Computed values

compound  symmetry  system  theory  remark  result
tetragonal VCr<sub>8</sub>  I4/mmm  -  HSE06  -  density of states within about 0.2 eV of the Fermi level 0.390 states/eV per atom
Ru2NiCuAl4  I4mm  (100) surface, 10.0 Å film  GGA-PBEsol  -  density of states within about 0.2 eV of the Fermi level 0.548 states/eV per atom
rhombohedral Sc<sub>4</sub>Ir<sub>2</sub>Rh  R-3m  -  HSE06  -  density of states within about 0.2 eV of the Fermi level 0.525 states/eV per atom
rhombohedral CoNiAl<sub>6</sub>  R3m  -  r²SCAN  -  density of states within about 0.2 eV of the Fermi level 0.481 states/eV per atom; spin polarisation near the Fermi level -25.16 %; largest spin moment on one atom 1.777 μB
orthorhombic Ni<sub>2</sub>CuAl<sub>4</sub>(010) surface  Amm2  film thickness 5.5 Å  HSE06  doubtful: the cells may differ in a second way, such as a distortion that only some of them made, so their differences needn't come from the stated change  density of states within about 0.2 eV of the Fermi level 0.385 states/eV per atom
tetragonal Ti<sub>4</sub>CoGe<sub>3</sub>(101) surface  I4/mcm  film thickness 8.8 Å  r²SCAN  -  density of states within about 0.2 eV of the Fermi level 0.887 states/eV per atom
trigonal Hf<sub>3</sub>TiP<sub>4</sub>(11-20) surface  P3m1  film thickness 3.6 Å  rev-vdW-DF2  -  density of states within about 0.2 eV of the Fermi level 0.454 states/eV per atom
WVS₄  Cm  free-standing 2D crystal, 2 layers  rev-vdW-DF2  -  density of states within about 0.2 eV of the Fermi level 0.529 states/eV per atom
tetragonal Y<sub>5</sub>SnS<sub>4</sub>(100) surface  I4/m  film thickness 13.3 Å  r²SCAN+D3(BJ)-ATM  doubtful  density of states within about 0.2 eV of the Fermi level 0.449 states/eV per atom
tetragonal Au<sub>2</sub>Ag(001) surface  I4/mmm  film thickness 12.3 Å  BEEF-vdW  doubtful: the k-mesh, or the interpolation on it, may be too coarse  density of states within about 0.2 eV of the Fermi level 0.300 states/eV per atom
trigonal YSc<sub>2</sub>S<sub>3</sub>(10-10) surface  P-3m1  film thickness 6.4 Å  HSEsol+SOC  -  density of states within about 0.2 eV of the Fermi level 0.569 states/eV per atom
Ta2Mo2CN  P-3m1  -  MVS  -  density of states within about 0.2 eV of the Fermi level 0.543 states/eV per atom
cubic RuH(110) surface  Fm-3m  film thickness 5.6 Å  LDA  -  density of states within about 0.2 eV of the Fermi level 0.760 states/eV per atom
orthorhombic Ta<sub>3</sub>WMo<sub>2</sub>(100) surface  Cmmm  film thickness 6.9 Å  HSE06  doubtful  density of states within about 0.2 eV of the Fermi level 0.858 states/eV per atom
monoclinic Y<sub>6</sub>P<sub>5</sub>As(010) surface  C2/m  film thickness 17.9 Å  r²SCAN  -  density of states within about 0.2 eV of the Fermi level 0.139 states/eV per atom
tetragonal SrCa<sub>2</sub>Al  P4/mmm  -  vdW-DF3-opt2  -  density of states within about 0.2 eV of the Fermi level 0.956 states/eV per atom; mean Fermi velocity 3.664 10⁵ m/s